Calculated properties

r²SCAN on r²SCAN+rVV10 geometries run on bare C54-TiSi2(001), surface Ti atom (bonded to 8 Si, and to Cl and P of the adsorbate; 0.1 Å above the adsorbate-free surface's top heavy atom) beside reacted PCl3 (split into P (on Si and Ti) and 3 × Cl (on Ti)), coverage 0.64 per nm² (remark: the thin slab distorts; the surface is metastable, as it has a lower form; other products may be lower) finished: Bader charge of Ti (ground state) = 1.42 e, Bader charge of Ti (with the core hole, counting its charge) = 1.03 e
rev-vdW-DF2 run on the reaction NH2* → NH* + H* on Rh(211) precovered with 9.4 NH per nm², 1.07 nm² cell finished: N-H distance in the transition state (breaking bond) = 1.79 Å, magnitude of the transition state's imaginary frequency (rigid slab) = 687 cm-1, net Bader charge on the adsorbate in the transition state = -0.46 e, zero-point correction to the forward barrier = -0.22 eV
HSE06 hybrid DFT run on β-silicon nitride, substitutional Ti on the Si site neighboring substitutional Mg on the Si site, charge -1, spin 1/2, about C1 symmetry, nucleus: N with 3 Si at 1.74 to 1.76 Å, 2.86 Å from the atom with the most spin finished: isotropic ¹⁴N hyperfine coupling a = 5.25 MHz, axial ¹⁴N hyperfine coupling b (A∥ = a + 2b) = 4.39 MHz, quadrupole coupling eQVzz/h of ¹⁴N = -1.60 MHz, field-gradient asymmetry η = 0.07, net spin on the atom (in its Voronoi cell) = 0.075 electrons, net s spin on the atom (in its PAW sphere) = 0.003 electrons
r2SCAN meta-GGA run on amorphous In-Ga-O with In:Ga = 1:1, In atom (neighbours O at 2.04, 2.13, 2.13, 2.16 and 2.24 Å; H at 2.14 Å; nearest metal In at 3.05 Å; 2.14 Å from the defect) at an O vacancy holding one H (charge 0; as H on metal; the missing O was bonded to 3 In and 1 Ga; nearest metals Ga at 1.7 Å, In at 2.2 Å, In at 2.7 Å, In at 2.8 Å and Ga at 3.5 Å) (remark: not checked against measurements; a learned potential made the glass; this method's Ga and In couplings were 30 to 70% too small in two measured radicals; the isotropic part lacks core polarization; this form is never the stable one in HSE06) finished: isotropic ¹¹⁵In hyperfine coupling = 113 MHz, principal ¹¹⁵In hyperfine value (smallest in size) = 105 MHz, principal ¹¹⁵In hyperfine value (middle in size) = 106 MHz, principal ¹¹⁵In hyperfine value (largest in size) = 127 MHz
RPBE//rev-vdW-DF2 run on reaction Ta(N(CH3)2)4(NH)* + H* → Ta(N(CH3)2)3(NH)* + HN(CH3)2* on N-terminated ε-TaN(10-11) finished: activation barrier from the separately adsorbed reactants = 2.14 eV
B2GP-PLYP-D3(BJ)//ωB97X-D3(BJ) run on the gas-phase dissociative electron attachment e⁻ + Ge(hmds)2 → Ge(hmds)⁻ + hmds, hmds: bis(trimethylsilyl)amido (remark: not checked against measurements) finished: thermochemical threshold energy at 0 K = 2.94 eV
r²SCAN+rVV10 run on chlorinated rutile TiO2(110), with 2.6 terminal Cl and 2.6 bridging Cl per nm², surface Ti atom (bonded to 4 O and Cl, and to F of the adsorbate; 2.6 Å below the adsorbate-free surface's top heavy atom) beside reacted F2 (split into 2 × F (on Ti)), surface coverage 0.87 nm⁻² (remark: other products may be lower) finished: shortest bond length Ti-O = 1.84 Å, longest bond length Ti-O = 2.01 Å, bond length Ti-Cl = 2.45 Å, bond length Ti-F (to the adsorbate) = 2.01 Å
RPBE on r²SCAN geometries run on RhAl (rhodium aluminide) [Pm-3m, no. 221], Si diffusion by exchange with a vacancy, solute Si substituted for Rh plus an Rh vacancy as the starting pair, whose minimum-energy configuration has Si on the Al site, rich conditions bounded by the pure elements or by vacancies forming spontaneously, ignoring competing phases (remark: the same calculation in r2SCAN missed its lab check; an upper bound; diffusion in real samples may be far faster) finished: activation energy of diffusion with equilibrium vacancies (Rh-rich) = 4.11 eV, activation energy of diffusion with equilibrium vacancies (Al-rich) = 2.52 eV